First-principles data

tetragonal CuGa₃P₂Te₂ (P4̄m2) by WC → mean atomic volume 23.8 Å3/atom
monoclinic ordered Cd₀.₂₅Zn₀.₇₅Se₀.₇₅Te₀.₂₅ (Cm), -3% uniaxial strain along [001] by MACE-MPA-0 (machine-learned potential) → mean atomic volume 26.5 Å3/atom
hexagonal Hf₄AlN₂Te (P6̄m2) by AM05 → mean atomic volume 15.9 Å3/atom
orthorhombic Ti₃Ru₃Ir₂RhAl₃ (Imm2) by r2SCAN meta-GGA → mean atomic volume 13.9 Å3/atom
cubic SrPbAlNbO₆ (F4̄3m) by MS-B86bl → mean atomic volume 12.2 Å3/atom
InAl4P4Sb (R3m), +1.5% uniaxial strain along [11-20] by GAM → mean atomic volume 23.6 Å3/atom
orthorhombic HfSi₂GeO₈ (Cmm2) by DFT-LDA → mean atomic volume 9.2 Å3/atom
Mn2FeGa (F-43m) by MACE-MPA-0 (machine-learned potential) → mean atomic volume 12.3 Å3/atom